Simulation summary

## am-Ga2O3, O atom (neighbours Ga at 1.86 Å (which has 5 O), Ga at 1.90 Å (5 O), Ga at 1.91 Å (4 O)), quenched structure 1, no defects, broadening of 1 eV, energy axis shifted so the ZnO peak matches experiment
LAK with a full core hole on r²SCAN geometries results
remark: such values missed their lab check; a learned potential made the glass
O K-edge onset energy (σ = 0.25 Mb): 532.87 eV
spectral centroid E_c of the oxygen K-edge absorption in the range 528 to 548 eV: 539.23 eV
energy position of peak 1 of 3 in the O K-edge X-ray absorption near-edge structure: 534.4 eV
photon energy of O K-edge absorption peak 2 of 3: 538.1 eV
energy of the 3rd of 3 absorption maxima at the oxygen K edge: 542.7 eV

## polar Pca2₁ phase of HfO2 with 6.25 cat.% Ti, (111) layer, -1% biaxial strain, one quasi-random Hf30Ti2O64 structure, lowest polarization-inversion path found with no constraint on the path, 32 formula units
LDA results
remark: not checked against measurements
switching barrier E_b: 38.3 meV per formula unit

## gallium(III) arsenide, Re on the Ga site (Re_Ga), neutral defects at 1e20 cm⁻³
r²SCAN + T-matrix and Boltzmann transport results
remark: this method missed its lab check
lattice thermal conductivity κ_L at room temperature in the mass-only approximation for defect scattering: 26.6 W m⁻¹ K⁻¹
lattice thermal conductivity κ_L at room temperature including only the force-constant perturbation of the defect: 36.5 W m⁻¹ K⁻¹

## organosilicate glass (SiCOH) with two methyl groups to three Si (modelled as Si27C18O45H54), one NO molecule, at one cell's lowest site, centred 2.84 Å from the nearest atom of the undisturbed glass, closest contact N to H 2.65 Å, at rest
r²SCAN+rVV10 results
remark: the glass is a bond-switching model; the search can miss sites where the gas takes an electron or reacts
net AIM charge on the molecule: -0.01 e
guest-to-free-molecule spin moment ratio: 0.97
bond distance within the molecule: 1.164 Å
maximum displacement d_max of any glass atom: 0.10 Å
glass strain energy: 0.01 eV

## free pair of neutral copper and lutetium atoms, Cu → Lu (at rest), vs. E_lab, classical scattering on the repulsive part of V(r), lowest state found
scalar-relativistic r²SCAN results
remark: not checked against measurements
stopping cross section due to elastic nuclear collisions at 136 eV: 217 eV Å²
stopping cross section due to elastic nuclear collisions at 409 eV: 424 eV Å²
stopping cross section due to elastic nuclear collisions at 1363 eV: 827 eV Å²
stopping cross section due to elastic nuclear collisions at 4090 eV: 1400 eV Å²

## SiHCl adsorbed on Si/Ti-terminated Ti5Si3(0001)
RPBE//rev-vdW-DF2 results
remark: the same calculation in rev-vdW-DF2 missed its lab check; the program warned about an electronic state
E_form (ref. SiH4(g), HCl(g), H2(g)): -1.80 eV

## α-cristobalite SiO2(101) with 4.9 F atoms per nm², ligand transfer F* + GeCl4 → Cl* + GeFCl3, which hands Cl to a top Si atom (originally bonded to 3 O and 1 F), cell area 1.63 nm²
r²SCAN+rVV10 results
remark: not checked against measurements
adsorption energy E_ads prior to reaction, with negative values for exothermic adsorption: -0.39 eV
energy of reaction between the separated reactants and the separated products: 0.61 eV
ΔE from separated reactants to adsorbed products, prior to desorption: 0.32 eV
energy of the desorbed gaseous product relative to its adsorbed state: 0.30 eV

## pristine p(2×2)-reconstructed Ge(100) with buckled dimers, surface Ge atom (bonded to 3 Ge, and to C of the adsorbate; 0.4 Å below the adsorbate-free surface's top heavy atom) beside reacted ZnEt2 (split into C2H5Zn (on Ge) and C2H5 (on Ge)), adsorbate coverage of 0.78 per nm²
r²SCAN ΔSCF on r²SCAN+rVV10 geometries results
remark: its lab check passed, but had no case like this; a 3p hole stands in for the 3d one; other products may be lower
E_B(Ge 3d5/2) (adsorbate-free surface E_vac = 0, calibrated to one experimental line): 33.95 eV
Ge 3d5/2 CLS relative to the substrate component: 0.15 eV
ΔBE_initial(Ge 3d5/2) vs. substrate peak: 0.00 eV
final-state term of ΔE_B(Ge 3d5/2) relative to the substrate peak: 0.15 eV

## 4H-SiC (P63mc), Ga migration by the interstitial mechanism, path: the lowest for long-range travel within one plane, charge +3
PBEsol results
remark: a rival form or path lies close; not checked against measurements
migration volume ΔV_m = ∂E_m/∂P: 1.6 Å³
dE_m/dε for in-plane biaxial strain, (001) plane (ε > 0 in tension): 79 meV/%
minimum strain derivative of the migration barrier over orientations, uniaxial stress along [100] (tensile strain positive): 3 meV/%
max. dE_m/dε over orientations (uniaxial stress ∥ [100], tensile ε > 0): 59 meV/%

## a-Si3N4 with 4.3 NH2/nm² and 4.3 NH/nm², reaction RuCpEt(CO)2 → Ru(C5H5)Et(CO)* + CO (RuCpEt(CO)2 = dicarbonyl(cyclopentadienyl)(ethyl)ruthenium) at a full inhibitor layer of acetic acid (bound by AcOH + NH2* → C2H3O2* + NH3; 4.3 per nm²), supercell area of 1.16 nm²
ωB97M-V//r²SCAN+rVV10 results
remark: not checked against measurements; its edge-sharing tetrahedra may be unusually reactive; one patch of a glass that a learned potential made; the slab has a lower form
energy of the adsorbed products relative to the separated reactants: 1.66 eV
E(separated products) − E(separated reactants): 1.70 eV

## IrAl (CsCl prototype), Σ5 (310)[001] symmetric tilt GB, P on Ir site, one solute per 0.85 nm² of boundary area
PBEsol results
remark: not checked against measurements
free-surface minus interface segregation energy per solute atom (Rice-Wang, negative = embrittling), with the most stable site on either fracture surface: -1.73 eV

## gas-phase reaction W(NtBu)2(NMe2)2 + H2 → W(NtBu)2H(NMe2) + HNMe2
PBE0-D3(BJ) results
remark: not checked against measurements
single-step enthalpy of the transition state relative to separated reactants at 298 K: 120.2 kJ/mol
entropic term ΔS‡ of the one-step barrier at 298 K and 1 bar, measured from separated reactants: -120 J/(mol K)

## bare NiSi(010), in the setting Pnma, whose b is the shortest axis, Cl atom (bonded to Zr) of intact adsorbed ZrCl4, coverage 0.89 per nm²
PBEsol ΔSCF on r²SCAN+rVV10 geometries results
remark: not checked against measurements; the thin slab distorts; the surface is metastable, as it has a lower form; a bond of the surface opens
Cl 2p3/2 binding energy shift relative to Cl bonded to Zr in gas-phase ZrCl4 (work function of the adsorbate-free surface added): -3.03 eV

## gaseous In(CF3)3⁺, doublet, cation of: tris(trifluoromethyl)indium
ωB97X-D3(BJ) results
length of the shortest bond between central In and ligand C: 2.186 Å
longest centre–ligand distance r_max(In–C): 2.715 Å
minimum bond angle θ(C–In–C): 94 deg
∠(C–In–C)_max: 172 deg

## asymmetric 10.9° tilt grain boundary about [0001], (1 -2 1 0)/(1 -3 2 0) in hcp Ru
r2SCAN results
remark: a lower structure may exist
largest-hole radius (distance to nearest atomic nucleus): 1.99 Å

## hafnium zirconate (Pc, No. 7), Au on the Hf site (Au_Hf), ordered alloy, lowest-energy configuration for each charge state
HSE06 results
remark: not checked against measurements
E(0/-1) - E_VBM: 1.48 eV
shift per unit pressure of the (0/-1) defect level measured from the valence band edge, E_T − E_V: -2 meV/GPa
pressure dependence of the (0/-1) level depth below E_C, d(E_C − E_T)/dP: 13 meV/GPa